Computed values

Compound  Space group  Case  Theory  Result  experiment
CaMnTc2O6  P42/nmc  -  r2SCAN+U  formation energy from the elements -2.19 eV/atom  -
zirconium phosphite (Zr(HPO3)2)  P-3  -  r2SCAN+rVV10  formation energy from the elements -2.33 eV/atom  -
MnAlGe  I4/mmm  -  r2SCAN  largest atom-resolved magnetic moment 3.11 Bohr magnetons; J_s 0.00 T; absolute spin polarisation at the Fermi level 0.0 %; energy of the lowest non-ferromagnetic order relative to the ferromagnetic state -12 meV per magnetic atom  MnAlGe (Cu2Sb type, P4/nmm): ordered moment 1.7 μB (for Mn, M(I) site); MnAlGe (P4/nmm): saturation magnetisation 0.36 T
LaYSeS2  Cmc21  temperature: 300  Boltzmann equation in PET-MAD, on a structure that the potential relaxed and DFT didn't  κ_C/(κ_P + κ_C) at 300 K (phonon BTE, ML potential) 4 %; four-phonon scattering fraction for heat-carrying phonons at 300 K (BTE, MLIP) 8 %; MFP below which phonons contribute 50% of κ_lat at 300 K (ML potential, BTE) 17.7 nm  -